First-principles data

compound; space group; system; theory; remark; surface energy σ [J m⁻²]
AlGaO₃(0001) surface; R3̄; 4.5-Å-thick slab; WC; doubtful: it includes the strain energy of another functional's geometry; 1.6
rock-salt zirconium(III) nitride(001) surface; Fm3̄m; 13.8-Å-thick slab; GGA-PBEsol; doubtful: it includes the strain energy of another functional's geometry; 1.6
VHfB₂(100) surface; Pmn2₁; 9.2-Å-thick slab; r2SCAN+SOC; doubtful: it includes the strain energy of another functional's geometry; 3.2
ZrSiTe (zirconium silicon telluride); P4/nmm; (100) face, 20.4-Å-thick slab; PET-OMAD-S (machine-learned potential); -; 1.5
TaSb₂ (tantalum diantimonide); C2/m; (001) face, 14.3-Å-thick slab; SevenNet-0 (machine-learned potential); -; 1.3
WNb(010) surface; Cmmm; 4.5-Å-thick slab; DFT-LDA; -; 3.0
YScAlN3; P3m1; (11-20) surface, 8.0 Å film; GGA-PBE; doubtful: it includes the strain energy of another functional's geometry; 2.2
ZnNaP(100) surface; P4/nmm; 8.0-Å-thick slab; SevenNet-l3i5+D3(BJ) (machine-learned potential); -; 0.7